When the (001) surface plane of tetragonal LaCoIn₅ intermetallic (P4/mmm) (terminated by LaIn over 2 In and, on the other side, terminated by 2 In over Co) is calculated with r2SCAN meta-GGA, the mean surface energy is 0.80 J/m² and the mean tensile surface stress averaged over directions is 1.1 N/m.